We ran r²SCAN with semicore states on an O atom (bonded to 2 In and 2 Zn at 1.97 to 2.20 Å) in amorphous InGaZnO4 quenched at 270 K/ps (melt-quench model no. 5, without defects) (remark: such values missed their lab check; a learned potential made the glass) and found that its quadrupole coupling C_Q of ¹⁷O is -2.53 MHz.